Simulation summary

* rock-salt lead sulfide, tin on the sulfur site (SnS): DD-RSH-CAM distance between Sn and its nearest neighbor S in the +4 charge state 2.55 Å, distance of the Sn atom from the lattice site, charge +4 2.13 Å, distance between Sn and its nearest neighbor Pb in the -2 charge state 2.96 Å, distance of the Sn atom from the lattice site, charge -2 0.01 Å